Computed values

Crystal  Space group  Case  Functional  Result  measured
monoclinic ZnHfO3  Cm  -  SevenNet-l3i5 (machine-learned potential)  lowest optical phonon at the zone centre (negative if imaginary) 59.13 cm⁻¹  -
hcp gold  -  -  SevenNet-l3i5 (machine-learned potential)  lowest optical phonon at the zone centre (negative if imaginary) 28.83 cm⁻¹  -
hexagonal SiGe  P-6m2  -  PET-OMat-S (machine-learned potential)  lowest optical phonon at the zone centre (negative if imaginary) 51.61 cm⁻¹  -
orthorhombic HfTiO4 (hafnium titanate)  Cmmm  on the lattice of GeTiO4  MACE-MPA-0 (machine-learned potential)  lowest optical phonon at the zone centre (negative if imaginary) -136.7 cm⁻¹  -
Cs2AuInBr6  Fm-3m  -  LDA  lowest optical phonon at the zone centre (negative if imaginary) 25.43 cm⁻¹  -
In3P2Sb  Imm2  -  PBEsol  lowest optical phonon at the zone centre (negative if imaginary) 46.72 cm⁻¹  -
hcp Rh  P63/mmc  +1.6% uniaxial strain along [11-20]  PBE  lowest optical phonon at the zone centre (negative if imaginary) 147.4 cm⁻¹  -
BaPbHf2O6  Pmm2  -  MACE-MPA-0 (machine-learned potential)  lowest optical phonon at the zone centre (negative if imaginary) 28.75 cm⁻¹  -
hexagonal SiSn  P63mc  -0.5% biaxial strain in the (0001) plane  CHGNet 0.3.0 (machine-learned potential)  lowest optical phonon at the zone centre (negative if imaginary) 34.34 cm⁻¹  -
cubic CSiO4  F-43m  -  MACE-MPA-0 (machine-learned potential)  lowest optical phonon at the zone centre (negative if imaginary) -201.7 cm⁻¹  -
Al2Cu  P-3m1  +1.5% uniaxial strain along [1-100]  r²SCAN  lowest optical phonon at the zone centre (negative if imaginary) 161.5 cm⁻¹  -
rhombohedral IrNi2Cu2  R-3m  -  PET-OMat-S (machine-learned potential)  lowest optical phonon at the zone centre (negative if imaginary) 70.69 cm⁻¹  -
tetragonal Ir2ZnB2  I4/mmm  -2.4% biaxial strain in the (001) plane  PBE  lowest optical phonon at the zone centre (negative if imaginary) 128.0 cm⁻¹  -
alpha-quartz SiO2  P3221  -  r²SCAN  lowest optical phonon at the zone centre (negative if imaginary) 129.1 cm⁻¹; mean electronic relative permittivity 2.383  electronic permittivity = 2.4 (α-quartz)
zinc-blende HgSe  F-43m  +1.5% biaxial strain in the (001) plane  PET-OMAD-S (machine-learned potential)  lowest optical phonon at the zone centre (negative if imaginary) 119.0 cm⁻¹  -
monoclinic GdGa3O6  C2/m  -  MACE-MPA-0 (machine-learned potential)  lowest optical phonon at the zone centre (negative if imaginary) 76.92 cm⁻¹  -
cubic Cu2CdO4  Fd-3m  -  SevenNet-0 (machine-learned potential)  lowest optical phonon at the zone centre (negative if imaginary) -104.9 cm⁻¹  -
hexagonal AlCu  P-6m2  -  PBEsol  lowest optical phonon at the zone centre (negative if imaginary) 182.8 cm⁻¹  -
trigonal TaBSi2  P3m1  on the lattice of TaBGe2  PBEsol  lowest optical phonon at the zone centre (negative if imaginary) 174.4 cm⁻¹  -
CuPt-ordered InGaSb2  -  -2.4% biaxial strain in the (0001) plane, other dimensions held  PET-MAD-S 1.6 (machine-learned potential)  lowest optical phonon at the zone centre (negative if imaginary) 36.88 cm⁻¹  -
LiNbO3-type magnesium metasilicate  -  -0.8% uniaxial strain along [1-100]  PBEsol  lowest optical phonon at the zone centre (negative if imaginary) 270.9 cm⁻¹  -
ZnSnPAs  Pmm2  -1% uniaxial strain along [010]  PBE  lowest optical phonon at the zone centre (negative if imaginary) 65.65 cm⁻¹  -
Sn3P4  P63/m  -  PET-OMat-S (machine-learned potential)  lowest optical phonon at the zone centre (negative if imaginary) -113.5 cm⁻¹  -
wurtzite CdSe  P63mc  -1% uniaxial strain along [0001]  bond-order (force field)  lowest optical phonon at the zone centre (negative if imaginary) 60.38 cm⁻¹  -